Calculated properties

[r2SCAN meta-GGA] Ge3SiC2 [Imm2, No. 44]: average volume per atom = 16 Å³/atom
[r2SCAN meta-GGA] AgAu2CuIn2 intermetallic [P3m1, No. 156]: average volume per atom = 18 Å³/atom
[GGA-PBEsol] Mn2Fe3Co2Pt intermetallic [C2/m, No. 12], [001] axis strained uniaxially by +2.4%: average volume per atom = 12 Å³/atom
[PET-OMat-S+D3(BJ) (machine-learned potential)] Ga5N2P2As [C2, No. 5], C2 ordering: average volume per atom = 17 Å³/atom